crystal & system & theory & surface work function at 5.0 adsorbates/nm² [eV] & mean net charge per adsorbate from Bader analysis, coverage 5.0 per nm² [e] & surface work function at 6.0 adsorbates/nm² [eV] & mean net charge per adsorbate from Bader analysis, coverage 6.0 per nm² [e] & surface work function at 7.0 adsorbates/nm² [eV] & mean net charge per adsorbate from Bader analysis, coverage 7.0 per nm² [e] \\
\hline
an adlayer of CH3O on Rh(111) & 1.01 nm² cell & rev-vdW-DF2 & 3.74 & -0.45 & 3.84 & -0.44 & 3.94 & -0.44 \\